{"formula": "reaction SiHI3* → SiHI2* + I* on Ni-terminated δ-Ni2Si(100) (axes b < a < c) precovered with 2.9 PF3 per nm²", "case": "A = 1.05 nm²", "xc": "RPBE//rev-vdW-DF2", "remark": "not checked against measurements; the layer rearranges into a higher form than its reference, and a lower one may exist; an adsorbate has partly split; an adsorbed state may be short-lived", "reaction energy (each species adsorbed separately) [eV]": -0.92}
{"formula": "perfect crystal of hcp Ru", "case": "mode I loading normal to (10-11) at 0 K, fixed cross-section, no shear, slip suppressed by the minimum cell size, tension positive", "xc": "RPBE", "normal stress (at 18% strain) [GPa]": 41.6, "normal stress (at 18.75% strain) [GPa]": 41.6, "normal stress (at 19.5% strain) [GPa]": 41.5, "normal stress (at 21% strain) [GPa]": 41.2, "normal stress (at 24% strain) [GPa]": 39.6, "normal stress (at 27% strain) [GPa]": 37.4}
{"formula": "Ge", "sg": "Fd-3m", "case": "interstitial He at the perfect screw dislocation, Burgers vector 1/2⟨110⟩, line along ⟨110⟩, core structure: glide set, reconstructed with a double period, one defect per 16.1 Å of line", "xc": "r2SCAN meta-GGA", "remark": "this method missed its lab check in Si; the clean core has a lower form, which was corrected for; the clean dislocation would itself be charged", "binding energy to the dislocation (positive if they attract, charge 0) [eV]": 0.52}
{"formula": "reaction 1/2 [Cu(iPr-amd)]2(g) → Cu(s) + 1/2 HiPr-amd(g) + 1/2 CH3CH(CH3)NC(CH3)NC(CH3)CH3(g)", "case": "HiPr-amd: N,N'-diisopropylacetamidine, iPr-amd: N,N'-diisopropylacetamidinate", "xc": "ωB97M-V with measured sublimation enthalpies", "remark": "this method missed its lab check", "reaction enthalpy at 298 K [eV]": -0.06}
{"formula": "gas-phase ligand exchange Pt(CH3)3Cp + GeH4 → PtH(CH3)2Cp + GeH3CH3", "xc": "transition-state theory with Eckart tunneling on r2SCAN-D4//ωB97X-D3(BJ)", "remark": "not checked against measurements; part of the path wasn't followed, so the barrier may be higher", "log10 of the rate constant in cm³ molecule⁻¹ s⁻¹ (100 °C, high-pressure limit)": -32.5, "log10 of the rate constant in cm³ molecule⁻¹ s⁻¹ (200 °C, high-pressure limit)": -28.6, "log10 of the rate constant in cm³ molecule⁻¹ s⁻¹ (300 °C, high-pressure limit)": -26.0, "log10 of the rate constant in cm³ molecule⁻¹ s⁻¹ (400 °C, high-pressure limit)": -24.2}
{"formula": "gas-phase reaction Hf(CH3)2Cp2 + cyclo[OSiH2OSiH2OSiH2OSiH2] → Hf(OSiH2OSiH2OSiH2OSiH2(cyclo[CHCHCHCHCH]))(CH3)2Cp", "case": "second reactant: a molecular model of a siloxane ring of four Si; surface modeled: silica", "xc": "ωB97X-D3(BJ)", "Hf-C distance (reacting bond in the first reactant) [Å]": 2.50, "Hf-C Mayer bond order (reacting bond in the first reactant)": 1.67, "Hirshfeld charge on the Hf in the first reactant [e]": 0.53, "Si-O distance (reacting bond in the second reactant) [Å]": 1.63, "Si-O Mayer bond order (reacting bond in the second reactant)": 1.12, "Hirshfeld charge on the Si at the reaction site in the second reactant [e]": 0.5}
{"formula": "bare Ag(111)", "case": "ordered monolayer of the carboxylic acid C12H25NO2 (R-COOH → RCOO* + ½ H2, R = 11-aminoundecyl), 5.56 molecules per nm², 2 per cell", "xc": "r2SCAN+rVV10 on rev-vdW-DF2 geometries", "remark": "this kind of calculation missed its lab check; such changes were mostly too negative", "change in work function on coating [eV]": -0.63}
{"formula": "NbSi2", "sg": "#180", "case": "H diffusing interstitially, H surrounded by 3 Si and 1 Nb at the rate-determining saddle point for three-dimensional diffusion", "xc": "r2SCAN meta-GGA", "remark": "rough, from a coarse k-mesh", "relaxation volume [Å³]": 2.7}